Crystal; Space group; Functional; Remark; Formation energy [eV per atom]; measured
orthorhombic AgCu3In2; Amm2, orthorhombic; PW91; doubtful: it includes the strain energy of another functional's geometry; 0.12; -
ScAlN2; P4/mmm; PW91; -; -1.43; -
trigonal ordered Hf0.5Zr0.5Si2N3; P3m1, trigonal; DFT-PBEsol; -; -0.83; -
monoclinic BeHg3Zn2Te6; Cm, monoclinic; DFT-PBEsol; -; -0.23; -
monoclinic Fe2NCl; C2, monoclinic; DFT-PBEsol; doubtful; -0.03; -
CrCoBr4; Cmmm; DFT-PBE; doubtful: it includes the strain energy of another functional's geometry; -0.52; -
CdHgSSe; P3m1; DFT (LDA); -; -0.38; -
SnPtSSe3; Pm; rev-vdW-DF2; doubtful: it includes the strain energy of another functional's geometry; -0.37; -
orthorhombic ordered Ta0.5Nb0.5Sb; Imm2, orthorhombic; PET-OMAD-S (machine-learned potential); -; -0.13; -
ZrMoC2; R-3m; SCAN; doubtful: it includes the strain energy of another functional's geometry; -0.50; -
Pb4SnS2Te3; C2/m; DFT-PBEsol; -; -0.38; -
rocksalt thallous iodide; -; DFT (LDA); -; -0.81; TlI (Cmcm): formation enthalpy -123.8 kJ/mol (298 K)